First-principles data

Formula; Space group; Functional; Result
Zn2Ge2AsSb3; C2; r2SCAN; "density 5.520 g/cm³; mean distance to the nearest neighbour 2.528 Å; lattice constant a 13.31 Å; lattice constant b 6.023 Å; lattice constant c 6.003 Å; β of the conventional cell 116.4 °"
Nb5SeO; Cmmm; r2SCAN+D3(BJ); "density 7.536 g/cm³; mean distance to the nearest neighbour 2.450 Å; lattice constant a 4.525 Å; lattice constant b 24.25 Å; lattice constant c 4.493 Å; mean distance from O to its 6 nearest neighbours 2.443 Å"
ordered MgHf0.5Zr1.5In; Fmmm; r2SCAN; "density 6.993 g/cm³; mean distance to the nearest neighbour 3.114 Å; lattice constant a 8.804 Å; lattice constant b 8.810 Å; lattice constant c 8.944 Å; mean distance from Zr to its 12 nearest neighbours 3.130 Å"
Mg2AgGaSe4; I-42m; HSE06; "density 4.385 g/cm³; mean distance to the nearest neighbour 2.488 Å; lattice constant a 6.009 Å; lattice constant c 11.37 Å; mean distance from Se to its 4 nearest neighbours 2.559 Å"
ordered InSe0.25S0.75; P1; r2SCAN+D3(BJ); "density 5.358 g/cm³; mean distance to the nearest neighbour 2.569 Å; lattice constant a 6.045 Å; lattice constant b 6.055 Å; lattice constant c 6.122 Å; mean distance from Se to its 3 nearest neighbours 2.676 Å"
Hf4P5; I4/m; r2SCAN; "density 8.225 g/cm³; mean distance to the nearest neighbour 2.578 Å; lattice constant a 8.208 Å; lattice constant c 5.207 Å; mean distance from Hf to its 6 nearest neighbours 2.604 Å"
Cd6S5Se; C222; HSE06; "density 4.855 g/cm³; mean distance to the nearest neighbour 2.558 Å; lattice constant a 5.929 Å; lattice constant b 17.78 Å; lattice constant c 5.929 Å; mean distance from Cd to its 4 nearest neighbours 2.567 Å"
PtSe; P4_2/m; HSE06; "density 11.59 g/cm³; mean distance to the nearest neighbour 2.433 Å; lattice constant a 6.736 Å; lattice constant c 6.925 Å; mean distance from Se to its 4 nearest neighbours 2.446 Å"
ordered Hf1.5Ti0.5VTa2C5; Pm; r2SCAN; "density 11.55 g/cm³; mean distance to the nearest neighbour 2.181 Å; lattice constant a 5.469 Å; lattice constant b 3.151 Å; lattice constant c 12.89 Å; β of the conventional cell 98.22 °"
Ta2Nb3Fe; Cm; r2SCAN; "density 11.38 g/cm³; mean distance to the nearest neighbour 2.754 Å; lattice constant a 10.25 Å; lattice constant b 3.271 Å; lattice constant c 6.387 Å; β of the conventional cell 108.3 °"
Rb4GeO4; P-1; r2SCAN; "density 4.169 g/cm³; mean distance to the nearest neighbour 2.212 Å; lattice constant a 6.892 Å; lattice constant b 7.019 Å; lattice constant c 9.368 Å; mean distance from Ge to its 4 nearest neighbours 1.786 Å"
AgAu3Sn4Sb4; P-43m; PBEsol; "density 9.031 g/cm³; mean distance to the nearest neighbour 2.913 Å; lattice constant a 6.734 Å; mean distance from Ag to its 8 nearest neighbours 2.931 Å; mean distance from Au to its 8 nearest neighbours 2.911 Å"